We ran r²SCAN+U on Li₂NiMnTi₂O₈ (C2/m, #12) and found that its cell volume per atom is 10.2 Å^3/atom.